First-principles data

formula & space group & method & result \\
\hline
Mg2Rh4AlGe & P4/mmm & DFT-r2SCAN & number of 4p electrons per germanium atom in filled states 2.9; mean energy of the filled germanium 4p states measured from the Fermi level -4.49 eV \\
InAuTiZr & P4mm, tetragonal & DFT-r2SCAN & net spin moment 0.20 μ_B/atom \\
GaAgY & C2/m, monoclinic & DFT-r2SCAN & mean Bader effective charge Q_B of Y 1.69 e; mean Bader effective charge Q_B of Ag -1.01 e; mean Bader effective charge Q_B of Ga -0.68 e \\
Nb2TaB2 & P4/mbm, tetragonal & DFT-r2SCAN & B–B nearest-neighbor distance 1.87 Å; minimum niobium–boron bond distance d_min 2.45 Å; minimum tantalum–boron bond distance d_min 2.52 Å \\
Ga2O3 (gallium oxide) & P6_3/mmc, hexagonal & r2SCAN shifted to the HSE06 gap & direct absorption onset at α = 1 μm⁻¹ 3.99 eV; calculated blueshift of the absorption onset from the bandgap 0.05 eV; direct absorption onset at α = 10 μm⁻¹ 5.08 eV; α_direct at λ = 589 nm 0.00 per μm; ideal PCE at 0.5 μm absorber thickness (direct transitions only) 0.0 % \\
Al2Cu3Pd & C2/m, monoclinic & DFT-r2SCAN & mean Bader effective charge Q_B of Pd -1.88 e; mean Bader effective charge Q_B of Cu -0.41 e; mean Bader effective charge Q_B of Al 1.55 e \\
NbLa5N6 & C2/m, monoclinic & DFT-r2SCAN & CIELAB lightness L* 56; a* (CIELAB colour) -3; CIELAB b* (+ yellow, − blue) -5; C* (CIELAB color) 6 \\
Mn6OF11 & C2 & r2SCAN+U & formation energy -2.83 eV atom⁻¹ \\